Computed values

HSE06 on r2SCAN geometries run on amorphous In-Ga-O with In:Ga = 3:1, In atom (bonded to 6 O; 2.66 Å from the defect) at an O vacancy (charge 0; the missing O was bonded to 2 In and 2 Ga; nearest metals Ga at 1.5 Å, Ga at 1.7 Å, In at 2.5 Å, In at 2.7 Å and In at 3.6 Å) (remark: such values missed their lab check, which had only other elements; a learned potential made the glass) finished: quadrupole coupling C_Q of ¹¹⁵In = 264 MHz
hybrid DFT (HSE06) run on monoclinic Ga2O3, N(O)-H(i) pair, on O bonded to 3 Ga at 1.87 Å on average, magnetization 1 μB per cell at charge +1 and 0 μB per cell at charge 0, not the lowest-energy form at charge 0 (remark: one charge is never the lowest (negative U); such values missed their lab check) finished: relaxation energy (charge +1, from the geometry of charge 0) = 1.09 eV, Huang Rhys factor (charge +1, from the geometry of charge 0) = 23, effective phonon energy (charge +1, along the +1/0 configuration coordinate) = 41 meV, relaxation energy (charge 0, from the geometry of charge +1) = 1.12 eV, Huang Rhys factor (charge 0, from the geometry of charge +1) = 23, effective phonon energy (charge 0, along the +1/0 configuration coordinate) = 43 meV
ωB97M-V/SMD//B3LYP-D4 with 12 explicit outer waters run on the aqueous equilibrium [Ru(C2H3O2)2(H2O)4]⁺ + C2H3O2⁻ ⇌ [Ru(C2H3O2)3(H2O)3] + H2O, ligand, in any protonation state: acetate (remark: this method missed its lab check; the method's mean absolute error on like measurements is 2.5 log units) finished: log10 of the binding constant at 25 °C = 1.8, standard Gibbs energy of reaction at 25 °C = -10.3 kJ/mol
transition-state theory on RPBE//r2SCAN+rVV10 run on bare germanium (001) wafer surface, 2×1 reconstructed, reaction P (second layer) + Ge (top layer) → P (top layer) + Ge (second layer) (direct exchange between the top two layers; the two bonded atoms swap places directly, with no adatom or vacancy to help), in-plane supercell area 2.56 nm² (remark: not checked against measurements; its electronic state is in doubt; the reference surface relaxed to a lower form; this method's largest rise lies between other states) finished: log10 of the rate constant of crossing the barrier in s⁻¹ (300 °C) = 2.1, log10 of the rate constant of crossing the barrier in s⁻¹ (400 °C) = 3.8, log10 of the rate constant of crossing the barrier in s⁻¹ (500 °C) = 5.0
ωB97M-V//r2SCAN+rVV10 run on otherwise bare GaAs(110), reaction CH3* + H* → CH4(g) (recombinative desorption) at two bonded surface atoms (Al-CH3 and As-H), in-plane supercell area 1.35 nm² (remark: r2SCAN+rVV10 missed its lab check on barriers; a higher saddle may lie on the way) finished: activation barrier = 1.72 eV, reverse barrier (from the adsorbed products) = 1.78 eV
ωB97M(2) with measured sublimation enthalpies and rev-vdW-DF2's formation energy of the solid run on reaction 2 Co(acac)2(g) + 7 SiCl4(g) → Co2Si(s) + 6 SiCl2(g) + 6 C2H2(g) + 8 CO(g) + 16 HCl(g), acac: acetylacetonate (remark: the same calculation in ωB97M-V missed its lab check) finished: reaction enthalpy at 298 K = 41.73 eV
transition-state theory on RPBE//r2SCAN+rVV10 run on bare TiN(100), reaction TaCl5 → TaCl4* + Cl* (dissociative adsorption), 1.16 nm² cell (remark: r2SCAN+rVV10 missed its lab check on barriers) finished: log10 of the rate constant of crossing the barrier in s⁻¹ (from the adsorbed state, 100 °C) = -1.3, log10 of the rate constant of crossing the barrier in s⁻¹ (from the adsorbed state, 200 °C) = 1.7, log10 of the rate constant of crossing the barrier in s⁻¹ (from the adsorbed state, 300 °C) = 3.6, log10 of the rate constant of crossing the barrier in s⁻¹ (from the adsorbed state, 400 °C) = 5.0
DFT (r2SCAN) run on substitutional Zn on Ti sites at the (131) twin boundary of C54-TiSi2, energetically preferred site, 0.73 nm² of boundary per solute atom, cell setting with a shortest and c longest finished: shortest Zn-Si distance from the solute = 2.49 Å, shortest Zn-Ti distance from the solute = 2.87 Å, Bader charge of the Zn solute = 0.20 e, Voronoi volume of the Zn solute = 14.5 Å³
PBEsol ΔSCF on r2SCAN geometries run on rhombohedral AlLaO3, N(O)-N(O) pair, charge 0, atom: N with 1 N at 1.67 Å, 2 Al at 1.89 to 2.10 Å and 4 La at 2.50 to 2.99 Å, part of the defect (remark: such values missed their lab check) finished: core-level N 1s binding-energy shift (relative to N on O's site at charge -1) = 2.14 eV
RPBE//r2SCAN+rVV10 run on H-terminated Si0.75Ge0.25(001)-(2×1) apart from the reaction site, reaction Ge2H6(g) → GeH3* + GeH3* (dissociative adsorption) at the two atoms of one dimer (bare Si and bare Si), in-plane supercell area 2.41 nm² (remark: not checked against measurements; one random arrangement of the alloy; other bonds change too; the product isn't quite the equation's) finished: reaction energy (from the separated reactants to the product) = -0.58 eV
r2SCAN on r2SCAN+rVV10 geometries run on amorphous Ta2O5, one Ne atom, at one cell's bottleneck, in a ring of 5 Ta and 5 O atoms, centred 1.72 Å from the nearest atom of the undisturbed glass, closest contact Ne to O 2.23 Å (remark: not checked against measurements; a learned potential made the glass; the top is approximate, as no saddle converged) finished: barrier to permeation (highest point of the easiest path through the glass, relative to the free gas) = 1.48 eV, barrier to diffusion (highest point of the easiest path through the glass, relative to the lowest site) = 1.46 eV
r2SCAN+rVV10 run on amorphous-phase Hf2Si2O5N2, reaction Si-O + NH3 → Si-NH2 + H-O of one molecule with one Si-O bond, at one 1.61 Å bond picked for a low product, with the attacked Si bonded to 3 O and 1 N, and the leaving O to 1 Si and 1 Hf at an angle of 97° to the bond, in the product (remark: a learned potential made the glass; other bonds change too) finished: distance from the attacked Si to the leaving O = 3.91 Å, distance from the attacked Si to the molecule's N = 1.72 Å, distance from the molecule's N to the transferred H = 2.67 Å, distance from the leaving O to the transferred H = 1.01 Å